Computed values

r2SCAN ΔSCF on HSE06 geometries run on Si₄O₅N₂/Si(001), O atom (bonded to 3 Si at 1.75 to 1.85 Å; 0.1 Å from the defect's centre; 0.3 Å into the amorphous Si4O5N2 from the interface) at an N vacancy (charge +1; 0.4 Å into the amorphous Si4O5N2 from the interface) in a stack (remark: atoms' shifts narrowly missed their lab check; one small model of the interface; atoms move off their sites) finished: O 1s binding energy shift relative to the average inside the defect-free amorphous Si₄O₅N₂ = 1.27 eV
r2SCAN run on amorphous indium gallium oxide with an atomic In:Ga ratio of 1:2, O atom (bonded to 1 In and 3 Ga; 3.15 Å from the defect) at an O vacancy with one H 3.6 Å away (charge -1; as H on metal; the missing O was bonded to 1 In and 2 Ga; the metals nearest to the vacant site are In at 1.5 Å, Ga at 1.7 Å, In at 2.5 Å, Ga at 3.0 Å and Ga at 3.3 Å) (remark: not checked against measurements; a learned potential made the glass; metals trap two of the electrons, and in HSE06 such forms are almost never as stable as charge +1; without the cell's charged background, about 0.2 eV higher per unit of positive charge; with the core hole its sign may differ) finished: initial-state O 1s core-level shift (CLS) from the mean O binding energy in the defect-free film = -0.30 eV, initial-state contribution to the O 1s binding energy shift, referenced to the same atom with no defect present = -0.43 eV
r2SCAN+rVV10 run on monoclinic ZrO₂ (P21/c) alloyed with Sn at 6.25% of the metal sites, polar-phase (111) in-plane lattice, ε∥ = +2%, this phase in its lowest-energy epitaxial orientation, single quasirandom Zr₃₀Sn₂O₆₄ supercell (remark: not checked against measurements) finished: total energy difference with respect to the Pca2_1 ferroelectric film = -5.7 meV per formula unit
RPBE//r2SCAN+rVV10 run on bare amorphous Al2O3, etch step *AlCl + HCl(g) → *AlCl-Cl + H (on 1 Cl) (HCl splitting its H-Cl bond; once the site has reacted with 1 HCl), at a site with one Al that starts bonded to O at 1.71, O at 1.79, O at 1.82 and Cl at 2.11 Å, 1.11 nm² cell (remark: not checked against measurements; one patch of a glass that a learned potential made; other bonds change too) finished: ΔE of the same dissociation, separated reactants to lowest-energy product found, bonding not necessarily as in the equation = -0.41 eV
r2SCAN run on Sr atom inserted into amorphous La₂O₃, Fermi level at the middle of the band gap (remark: not checked against measurements; a learned potential made the glass) finished: energetically favored charge state = 2 e
r2SCAN run on interstitial N near the interface of amorphous Al2O3 on amorphous InGa3Zn2O8, 0.7 Å into the amorphous InGa3Zn2O8 from interface 2, bonded to 1 In + 2 O at charge +3, bonded to 1 Ga + 1 O + 2 Zn at charge -1, Fermi level at the VBM of amorphous InGa3Zn2O8, against N2 molecules (remark: one site in one model; not checked against measurements) finished: formation energy (q = 0) = 2.99 eV, formation energy (q = -1) = 5.27 eV
HSE06 run on Mg substituting for Al near the a-Al₂O₃/a-InGaZnO₄ interface, a-Al₂O₃ side, 0.5 Å from interface 2, site with 4 O nearest neighbors (remark: one site in one model; a metastable level; involves a charge at which the stack's own anions bond to each other; not converged with the cell's size; this method missed its lab check; includes rebonding) finished: mass-weighted atomic displacement on charge capture or emission, ΔQ (+1/0) = 5.3 amu^½ Å
HSE06 on r2SCAN geometries run on amorphous InGaZnO4 of low density (4.75 g/cm³), O atom (bonded to 1 In and 3 Zn; to 1 Ga and 2 Zn without the defect; 2.66 Å from the defect) at an O vacancy holding two H (charge 0; as two H on metals; the missing O was bonded to 1 In and 3 Zn; nearest metals Zn at 1.8 Å, In at 1.9 Å, Zn at 2.0 Å, Zn at 3.2 Å and Zn at 3.2 Å) (remark: such values missed their lab check; a learned potential made the glass; includes a lasting rearrangement of the glass) finished: ¹⁷O quadrupole coupling C_Q (eQV_zz/h) = 2.73 MHz
r2SCAN run on monoclinic HfO₂, substitutional Mg impurity at the Hf site, defect charge +1, spin magnetic moment 1 μB (remark: rough, as a distortion around the defect is nearly unstable) finished: spring constant along the line from magnesium to the 7th closest oxygen atom = 0.4 eV/Å²
r2SCAN run on tetragonal perovskite BaO₃Ti, interstitial Ag (remark: the perfect host is probably unstable at 0 K; the spin is unsure; a lower state may be missing) finished: unpaired electron number in the q = +3 state = 0.0, unpaired electron number in the q = +2 state = 1, unpaired electron number in the q = +1 state = 0.0, m_loc(Ag), q = +2, PAW-sphere projection = 0.35 Bohr magnetons
r2SCAN on PBEsol geometries run on Ta (Im3̄m, #229), Ta-site S impurity at the mixed dislocation (b = 1/2⟨111⟩, character angle 71°), dislocation with b = 1/2⟨111⟩ lying along ⟨111⟩ in the (110) slip plane, defect–image distance 8.5 Å along the line (remark: this method missed its lab check) finished: defect–dislocation interaction energy, with attraction counted as positive = 1.85 eV
rev-vdW-DF2 run on OH/NH-terminated β-Si₃N₄(0001) (6.0 and 6.0 nm⁻², respectively), ordered monolayer of the silanetriol C7H10O3Si (O-H* + R-Si(OH)3 → O-Si(OH)2R* + H2O, R = benzyl) (remark: not checked against measurements; the silanes aren't cross-linked; the uncoated surface has a lower, rebuilt form; a small difference, which magnifies errors) finished: reaction energy per additional molecule as coverage goes from 2.00 to 4.00 nm⁻² (negative if favourable) = -0.7 eV
PBEsol run on Si(001)-2×1 with the top layer replaced by Ge, H-covered elsewhere, band of the symmetric Si-H stretch of SiH2 bonded to two Ge (one mode per cell) at the reacting site before the step SiH2* → Si* + H2(g) (bridging the two atoms of one dimer (Ge and Ge)), supercell cross-section 2.4 nm² (remark: not checked against measurements) finished: IIR per cell (E ⊥ surface) = 34 km/mol
HSE06 run on 4H-SiC (P63mc), B on C's site next to Be on Si's site, 4H polytype, charge 0, spin 1/2, on the hexagonal site of Si and the quasi-cubic site of C, about Cs symmetry, nucleus: C with 1 Be at 1.82 Å and 3 Si at 1.86 to 1.88 Å, 3.19 Å from the atom with the most spin, mean of 2 alike (remark: this charge is never the stable one; probably depends on the cell's size) finished: ¹³C isotropic hyperfine parameter a_iso = 10.4 MHz, axial component b of the carbon-13 hyperfine tensor (A∥ = a + 2b) = 8.53 MHz, local spin population from Voronoi analysis = 0.080 electrons, local s-channel spin population (PAW-sphere projection) = 0.003 electrons, site-projected net spin of p character (PAW sphere) = 0.048 electrons
r2SCAN-D4/SMD//B3LYP-D4 run on aqueous-phase scission of the silicon–oxygen bond in Si(OH)₂F-OSi(OH)₃ (a molecular model for SiO₂) by the H₂F₃⁻ ion, 3 added explicit waters, c(etchant) = 1 mol/L, along the associative path (remark: this method missed its lab check) finished: reactant-complex free energy at 25 °C, referenced to the free reactants = -20.7 kJ mol⁻¹
RPBE run on TiN (Fm-3m), ordered alloy with Fe on 1 of 8 Ti sites, neutral Ti7FeN8 cell of symmetry Fm-3m, in tension along [100], other stresses relaxed finished: true tensile stress at 1% strain = 4.03 GPa, true tensile stress at 2.5% strain = 9.29 GPa, true tensile stress at 5% strain = 16.2 GPa, true tensile stress at 7.5% strain = 21.2 GPa, true tensile stress at 10% strain = 24.4 GPa, true tensile stress at 12.5% strain = 26.0 GPa